Within r2SCAN+rVV10, trigonal Cl6HgInNa (P-31c, No. 163) is found to have a cell volume per atom of 25.4 Å^3/atom.
Within r2SCAN+U, tetragonal FeO4Yb (I4_1/amd, No. 141) is found to have a cell volume per atom of 12.7 Å^3/atom.
monoclinic FGeO4Pa (C2/m, No. 12) was studied in DFT-r2SCAN, where its cell volume per atom equals 15.1 Å^3/atom.
orthorhombic BaGa2SnZn (Imm2, No. 44) was studied in DFT-r2SCAN, where its cell volume per atom equals 24.1 Å^3/atom.
Within DFT-r2SCAN, orthorhombic In5NbRh6 (Cmmm, No. 65) is found to have a cell volume per atom of 16.4 Å^3/atom.
orthorhombic B2FeNi5O10 (Pmc2_1, No. 26) was studied in r2SCAN+U, where its cell volume per atom equals 9.3 Å^3/atom.
Within DFT-r2SCAN, monoclinic CoNi2 (Cm, No. 8) is found to have a cell volume per atom of 10.6 Å^3/atom.
rhombohedral NiRu3Sb12 (R-3, No. 148) was studied in r2SCAN+rVV10, where its cell volume per atom equals 24.6 Å^3/atom.
Within r2SCAN+rVV10, monoclinic BiCaCuSe3 (P2_1/m, No. 11) is found to have a cell volume per atom of 24.6 Å^3/atom.
Within DFT-r2SCAN, LaFeCuSi2 (I-4m2) is found to have a cell volume per atom of 17.1 Å^3/atom.
orthorhombic LaMnN2 (Pmmn, No. 59) was studied in DFT-r2SCAN, where its cell volume per atom equals 13.4 Å^3/atom.
orthorhombic CuMg6Pd5 (Immm, No. 71) was studied in DFT-r2SCAN, where its cell volume per atom equals 15.7 Å^3/atom.
Within DFT-r2SCAN, tetragonal Cl2F5K3Zn2 (I4/mmm, No. 139) is found to have a cell volume per atom of 16.7 Å^3/atom.
rhombohedral Co3Ti4 (R-3, No. 148) was studied in DFT-r2SCAN, where its cell volume per atom equals 13.9 Å^3/atom.
Tl4I3Br (P2/c) was studied in r2SCAN+rVV10, where its cell volume per atom equals 40.5 Å^3/atom.
rhombohedral K3Pm3Se8Th (R-3m, No. 166) was studied in r2SCAN+rVV10, where its cell volume per atom equals 32.1 Å^3/atom.